Computed values

At the MACE-MPA-0 (machine-learned potential) level, the CaBe2Ge2-type Ni2P2Th (100) surface (8.1 Å slab) shows a surface energy of 1.16 J/m2.
According to HSEsol, the (010) surface of YInScAlN4 (Cm) (8.8 Å film) has a theoretical band gap of 2.24 eV.